rhombohedral CsTlBr2 (R-3m, No. 166); r2SCAN+rVV10; in-plane (ab) hole effective mass: 2.2 m_e; effective mass of holes in the c direction: 3.0 m_e
monoclinic Sr3Pt3Ga (C2/m, No. 12); r2SCAN; D(EF) with spin-orbit interaction: 0.37 per eV per atom